{"formula": "MgSc₂S₄ (magnesium scandium sulfide)", "sg": "Fd3̄m", "case": "on the lattice of MgIn2S4", "xc": "GGA-PBEsol", "remark": "without LO-TO splitting", "highest Γ-point phonon frequency [cm^-1]": 336}